Calculations on NiFr₂H₂F₂ (Fmmm, #69) with DFT-HSE06 yield a formation energy referenced to the I4/mmm phases of Fr₂NiH₄ and Fr₂NiF₄ of 24.65 meV/atom.